First-principles data

SrSi2 (P4332) was studied in r2SCAN meta-GGA, where its adhesion work on the Al(111) surface (r2SCAN meta-GGA) equals 1.00 J/m².

CaAuGa (Pnma) was studied in r2SCAN meta-GGA, where its adhesion work on the Al(111) surface (r2SCAN meta-GGA) equals 1.13 J/m², its r²SCAN-calculated excess energy per unit area of the interface with Al(111) equals 0.55 J/m² and its r2SCAN wetting ratio with Al(111) equals 0.60.

Within r2SCAN meta-GGA, Y₂CuAl₃ (Cm, #8) is found to have an adhesion work on the Al(111) surface (r2SCAN meta-GGA) of 1.83 J/m² and a r2SCAN wetting ratio with Al(111) of 0.971.

La₆In₂C (Fm-3m, #225) was studied in r2SCAN meta-GGA, where its adhesion work on the Al(111) surface (r2SCAN meta-GGA) equals 1.73 J/m², its r²SCAN-calculated excess energy per unit area of the interface with Al(111) equals -0.06 J/m² and its r2SCAN wetting ratio with Al(111) equals 0.916.

B2 CaCd (Pm-3m, #221) was studied in r2SCAN meta-GGA, where its adhesion work on the Al(111) surface (r2SCAN meta-GGA) equals 1.34 J/m².

C49 titanium disilicide (Cmcm, #63) was studied in r2SCAN meta-GGA, where its adhesion work on the Al(111) surface (r2SCAN meta-GGA) equals 1.92 J/m², its r²SCAN-calculated excess energy per unit area of the interface with Al(111) equals 0.66 J/m² and its r2SCAN wetting ratio with Al(111) equals 1.02.

Tl₂ZrO₃ (P2₁/m, #11) (partner: Al(111), face: (1 0 0)) was studied in r2SCAN meta-GGA, where its adhesion work on the Al(111) surface (r2SCAN meta-GGA) equals 0.11 J/m², its r2SCAN wetting ratio with Al(111) equals 0.061 and its r²SCAN-calculated excess energy per unit area of the interface with Al(111) equals 0.88 J/m².